Formula & Space group & System & Theory & Remark & Result \\
\hline
interstitial H atom close to the interface between SiO$_{2}$ and 4H-SiC(1-100) & - & depth of 1.8 Å in amorphous SiO$_{2}$ from interface 2, 1 O neighbor(s) in charge state +1, 1 C neighbor(s) in charge state -1 & HSE06 & one site in one model; the H stays a proton, with its electrons on the stack's own atoms; this method missed its lab check; includes rebonding & configuration-coordinate difference ΔQ between the +1 and 0 charge states 7.5 amu^½ Å \\
A-La$_{2}$O$_{3}$ & - & Cu incorporated on the La sublattice, spin magnetic moments of 1 and 0 μB in charge states +1 and 0, respectively & r2SCAN & it has rearranged away from the named sites; the same atoms are lower as another defect & configuration-coordinate difference ΔQ between the q = +1 and q = 0 equilibrium geometries 2.18 amu^½ Å; largest atomic displacement between the +1 and 0 charge states 0.09 Å \\
4H-SiC & No. 186 & complex formed by Be incorporated on the Si sublattice and Mg incorporated on the Si sublattice, kk configuration on Si sites, total magnetic moment 0 μ_B for q = -2 and 1 μ_B for q = -3, metastable configuration for q = -3 & DD-r²SCAN & the spin is unsure; the pair isn't bound at some charges & configuration-coordinate difference ΔQ between the q = -2 and q = -3 equilibrium geometries 0.98 amu^½ Å; largest atomic displacement between the -2 and -3 charge states 0.21 Å \\
wurtzite GaN & - & complex formed by Li incorporated on the Ga sublattice and Mg incorporated on the Ga sublattice, spin magnetic moments of 2 and 1 μB in charge states +1 and 0, respectively & DD-r²SCAN & the same atoms are lower as another defect & configuration-coordinate difference ΔQ between the q = +1 and q = 0 equilibrium geometries 2.18 amu^½ Å; largest atomic displacement between the +1 and 0 charge states 0.13 Å \\
wurtzite AlN & - & Pd incorporated on the Al sublattice, spin magnetic moments of 3 and 2 μB in charge states 0 and -1, respectively & HSE06 & - & configuration-coordinate difference ΔQ between the q = 0 and q = -1 equilibrium geometries 0.95 amu^½ Å; largest atomic displacement between the 0 and -1 charge states 0.13 Å \\
β-Ga$_{2}$O$_{3}$ & - & complex formed by Ca incorporated on the Ga sublattice and a Ga vacancy defect, on Ga bonded to 4 O at 1.84 Å on average and Ga bonded to 4 O at 1.84 Å on average, magnetization 4 μB per cell at charge +2 and 3 μB per cell at charge +1, not the lowest-energy form at charge +1 & DD-r²SCAN & it has rearranged away from the named sites; one charge is never the lowest (negative U); the same atoms are lower as another defect; the spin is unsure & configuration-coordinate difference ΔQ between the q = +2 and q = +1 equilibrium geometries 2.64 amu^½ Å; largest atomic displacement between the +2 and +1 charge states 0.19 Å \\
diamond cubic Si & Fd-3m & Ge on Si's site next to interstitial Cu, net spin 0 μB at charge +1 and 1 μB at charge 0 & HSE06 & depends on the cell's size & configuration-coordinate difference ΔQ between the q = +1 and q = 0 equilibrium geometries 0.24 amu^½ Å; largest atomic displacement between the +1 and 0 charge states 0.01 Å \\
diamond (C) & - & S–vacancy pair, spin magnetic moments of 1 and 0 μB in charge states -1 and -2, respectively & HISS & - & configuration-coordinate difference ΔQ between the q = -1 and q = -2 equilibrium geometries 0.72 amu^½ Å; largest atomic displacement between the -1 and -2 charge states 0.09 Å \\
alpha-Al$_{2}$O$_{3}$ & - & As incorporated on the Al sublattice, spin magnetic moments of 1 and 0 μB in charge states -1 and -2, respectively & r2SCAN & - & configuration-coordinate difference ΔQ between the q = -1 and q = -2 equilibrium geometries 2.88 amu^½ Å; largest atomic displacement between the -1 and -2 charge states 0.34 Å \\
α-quartz SiO$_{2}$ & No. 154 & complex formed by an O vacancy defect and a H interstitial defect, total spin moment of 1 μB in the 0 charge state and 0 μB in the -1 charge state, with a metastable structure in the 0 charge state & HSE06 & one charge is never the lowest (negative U) & configuration-coordinate difference ΔQ between the q = 0 and q = -1 equilibrium geometries 8.27 amu^½ Å; largest atomic displacement between the 0 and -1 charge states 1.51 Å \\
HfO2 & Pca21 & W on Hf's site, net spin 0 μB at charge -4 and 1 μB at charge -5 & r2SCAN & one charge is never the lowest (negative U); an unsure charge correction; one charge would lose its carrier to a band & configuration-coordinate difference ΔQ between the q = -4 and q = -5 equilibrium geometries 2.88 amu^½ Å; largest atomic displacement between the -4 and -5 charge states 0.17 Å \\
bromellite (BeO) & - & B incorporated on the Be sublattice, spin magnetic moments of 0 and 1 μB in charge states -1 and -2, respectively & DD-r²SCAN & it has rearranged away from the named sites; one charge is never the lowest (negative U) & configuration-coordinate difference ΔQ between the q = -1 and q = -2 equilibrium geometries 3.99 amu^½ Å; largest atomic displacement between the -1 and -2 charge states 0.61 Å \\